Calculated properties

Task: estimate the optB88-vdW//r²SCAN+rVV10 result for bis(cyclopentadienyl)dimethylhafnium adsorbed on a full inhibitor layer of butylphosphonic acid (bound by BuPO3H2 + OH* → PC4H10O3* + H2O; 3.4 per nm²), less one molecule per cell, on amorphous SiO2 with 4.1×10¹⁴ OH/cm² (1.45 nm² of surface per supercell) (remark: not checked against measurements; one patch of a glass that a learned potential made; the slab has a lower form).
Answer: energy of molecular adsorption, with negative values meaning bound -1.14 eV

Q: What does r²SCAN+rVV10 give for 1,3-dimethylimidazol-2-ylidene adsorbed on amorphous Si3N4 with surface densities of 4.3 NH2 and 4.3 NH per nm² (1.16 nm² of surface per supercell) (remark: not checked against measurements; one patch of a glass that a learned potential made; the slab has a lower form)?
A: The energy of molecular adsorption, with negative values meaning bound is -0.96 eV.

Q: What does r²SCAN+rVV10 give for butanal adsorbed on bare W(110) (1.13 nm² cell)?
A: The energy of molecular adsorption, with negative values meaning bound is -2.76 eV.

Q: What does HSE06-D3(BJ)//r²SCAN+rVV10 give for tetrakis(tert-butoxo)hafnium adsorbed on a full inhibitor layer of acetic acid (bound by AcOH + OH* → C2H3O2* + H2O; 6.7 per nm²), less one molecule per cell, on amorphous HfO2 with 6.7×10¹⁴ OH/cm² (1.19 nm² of surface per supercell) (remark: not checked against measurements; crowded by its periodic images; includes a rearrangement of the surface; one patch of a glass that a learned potential made)?
A: The energy of molecular adsorption, with negative values meaning bound is -1.15 eV.

Task: estimate the rev-vdW-DF2//r²SCAN+rVV10 result for HfCl4 adsorbed on a full inhibitor layer of iodoethane (bound by EtI → C2H4* + I* + ½ H2; 2.5 per nm²) on pristine Ru(0001) (1.57 nm² of surface per supercell) (remark: not checked against measurements; the inhibitors move aside, over an unknown barrier).
Answer: energy of molecular adsorption, with negative values meaning bound -0.33 eV

Q: What does HSE06-D3(BJ)//r²SCAN+rVV10 give for MoO2Cl2 adsorbed on a full inhibitor layer of butyl(dimethylamino)dimethylsilane (bound by SiMe2(nBu)(NMe2) + H* → SiC6H15* + C2H7N; 2.7 per nm²) on amorphous Al2O3 with 7.2×10¹⁴ OH/cm² (1.11 nm² of surface per supercell) (remark: not checked against measurements; one patch of a glass that a learned potential made; the slab has a lower form)?
A: The energy of molecular adsorption, with negative values meaning bound is -0.55 eV.